First-principles data

FeTe2 (iron ditelluride) in Pa-3
functional: r2SCAN+rVV10
net magnetic moment: 0.0 μB per atom

NiGe3 in Im-3
functional: PBEsol
density: 6.50 g/cm³
energy above competing phases: 161 meV/atom
states at Fermi level: 0.42 per eV per atom

hexagonal pentatitanium trisilicide, spin-orbit: if heavy
functional: r²SCAN
phonon-limited resistivity at 300 K along the best direction in r2SCAN, with any correction for spin-orbit coupling: 30.14 μΩ cm
ratio of the highest to the lowest resistivity by direction in r2SCAN, with any correction for spin-orbit coupling: 2.08
phonon-limited resistivity at 77 K by Ziman's formula in r2SCAN, with any correction for spin-orbit coupling: 4.91 μΩ cm
rise of the phonon-limited resistivity with temperature at 300 K in r2SCAN, with any correction for spin-orbit coupling: 0.392 % per K
Drude lifetime of the electrons at 300 K in r2SCAN, with any correction for spin-orbit coupling: 16.2 fs
plasma energy in r2SCAN, with any correction for spin-orbit coupling: 2.56 eV

RbHg3Cd3GeAs3S12 in R3, temperature: 300
functional: Boltzmann equation in r2SCAN+rVV10
mean lattice thermal conductivity at 300 K by the Boltzmann equation in r2SCAN: 0.37 W/(m K)
lattice thermal conductivity in its worst direction at 300 K by the Boltzmann equation in r2SCAN: 0.34 W/(m K)
ratio of the best direction's lattice thermal conductivity to the worst's at 300 K by the Boltzmann equation in r2SCAN: 1.23
mean width of the phonons, as a share of their frequency, in r2SCAN with dispersion forces at 300 K: 6.0 %
share of the lattice thermal conductivity that is tunnelling between modes in r2SCAN with dispersion forces at 300 K: 42 %